Formula & System & Method & Remark & Result \\
\hline
clean (110) facet of W & reaction Hf(MeCp)2Me(OMe) → Hf(MeCp)2(OMe)* + Me* (Hf(MeCp)2Me(OMe) = methoxo(methyl)bis(methylcyclopentadienyl)hafnium), in-plane cell area 1.13 nm² & r²SCAN+rVV10 & this method missed its lab check on barriers; a lower path may exist; crowded by its periodic images; the saddle may be that of another motion & transition-state energy (relative to the separated reactants) -3.08 eV \\
clean (0001) facet of Ru & reaction Ru(tmm)(CO)3 → Ru(tmm)(CO)2* + CO* (Ru(tmm)(CO)3 = tricarbonyl(trimethylenemethane)ruthenium) at a full inhibitor layer of pyridine (bound by pyridine → pyridine*; 2.5 per nm²), in-plane cell area 1.57 nm² & r²SCAN+rVV10 & not checked against measurements; the inhibitors move aside, over an unknown barrier; the top may be a constrained point on the way into the layer & transition-state energy (relative to the separated reactants) 0.65 eV; shift of the transition-state energy by the inhibitor (inhibited less uninhibited surface, each at its best site) 4.59 eV \\